r²SCAN+rVV10 predicts that GaAlN2 (P3m1) has an incompressibility of 207 GPa.

DFT (r2SCAN) predicts that LiPtRhO₄ (P4₁22) has an atomic volume of 11.3 Å³ per atom.